First-principles data

Nb4WCr3N4 (#38), neutral point defect V_{N} (site 3 of 3), 24-atom cell, from the pure elements | MACE-MPA-0 (machine-learned potential) | E_f: 1.89 eV
ordered TiSi0.5Ge1.5 (#21), neutral point defect V_{Si}, 36-atom cell, from the pure elements | DFT-PBEsol | E_f: 2.34 eV
Zr4NiS8 (#12), neutral point defect C_{i}, 26-atom cell, from the pure elements | DFT-PBEsol | E_f: 4.96 eV
Y5RuIn4 (#123), neutral point defect V_{In} (12-fold site), 40-atom cell, from the pure elements | BEEF-vdW (remark: doubtful: it includes the strain energy of another functional's geometry) | E_f: 1.64 eV
Pt9Pd2Au (#123), neutral point defect Pd_{Pt} (site 2 of 4), 24-atom cell, from the pure elements | DFT-PBEsol | E_f: -0.05 eV
Sc5Ti3N8 (#166), neutral point defect V_{N} (next to 4 Sc and 2 Ti), 32-atom cell, from the pure elements | hybrid DFT (HSE06) (remark: doubtful: it includes the strain energy of another functional's geometry) | E_f: 3.91 eV
Al4Hf2ZrC6 (#166), neutral point defect Zr_{Hf}, 52-atom cell, from the pure elements | PET-OMAD-S (machine-learned potential) | E_f: 0.13 eV
YSc2Al3N6 (P-3m1), neutral Sc-on-Y antisite, 48-atom cell, from the pure elements | DFT-PBEsol | E_f: -1.16 eV
YSc2AlN4 (#166), neutral point defect V_{N} (next to 3 Sc and 3 Y), 32-atom cell, from the pure elements | PET-OMAD-S (machine-learned potential) | E_f: 4.07 eV
Mg3Sc4Al (P4/mmm), neutral Sc-on-Al antisite, 32-atom cell, from the pure elements | vdW-DF2 | E_f: 1.41 eV
NbSnPt2S8 (#12), neutral point defect V_{S} (site 3 of 4), 24-atom cell, from the pure elements | optB88-vdW | E_f: 2.38 eV
TaNb2N3 (#164), neutral point defect V_{Ta}, 48-atom cell, from the pure elements | DFT (r2SCAN) | E_f: 1.66 eV
Zn2PBr (I-42d), neutral H interstitial, 32-atom cell, from the pure elements | DFT (LDA) (remark: doubtful: it includes the strain energy of another functional's geometry) | E_f: 1.45 eV
Y2ZnAl (#38), neutral point defect Y_{i}, 24-atom cell, from the pure elements | r2SCAN+D3(BJ) | E_f: 2.19 eV
Pb5ZnS5Te (#1), neutral point defect H_{i}, 24-atom cell, from the pure elements | hybrid DFT (HSE06) (remark: doubtful: it includes the strain energy of another functional's geometry) | E_f: 1.03 eV
SrGaSi (#109), neutral point defect C_{i}, 30-atom cell, from the pure elements | DFT-PBEsol | E_f: 2.06 eV
ScIn3Al4N8 (C2), neutral Sc-on-In antisite (site 2 of 2), 32-atom cell, from the pure elements | hybrid DFT (HSE06) | E_f: -3.52 eV
Ti3Nb2Al2 (#166), neutral point defect V_{Nb}, 28-atom cell, from the pure elements | hybrid DFT (HSE06) (remark: doubtful: it includes the strain energy of another functional's geometry) | E_f: 2.13 eV
Mg2Rh (I4/mmm), neutral Rh vacancy, 27-atom cell, Mg-rich | PET-OMat-S (machine-learned potential) | E_f: 0.38 eV
ordered In0.625Ga0.375Te (#139), neutral point defect Ga_{Te} (next to 1 Ga and 5 In), 32-atom cell, from the pure elements | DFT-PBEsol | E_f: 0.92 eV
CaAu4Al8Si (#99), neutral point defect Au_{Al} (site 1 of 4), 28-atom cell, from the pure elements | r2SCAN+rVV10 | E_f: -0.05 eV
Zr3InN2 (P63/mmc), neutral Zr-on-In antisite, 36-atom cell, from the pure elements | DFT (r2SCAN) | E_f: 0.65 eV
Ni6BSi2 (#157), neutral point defect V_{Si}, 27-atom cell, from the pure elements | DFT (LDA) (remark: doubtful: it includes the strain energy of another functional's geometry) | E_f: 3.51 eV
HfMnO4 (P2/c), neutral O vacancy (next to 1 Hf and 2 Mn), 24-atom cell, from the pure elements | hybrid DFT (HSE06) (remark: not the ground state; doubtful: it includes the strain energy of another functional's geometry) | E_f: 2.23 eV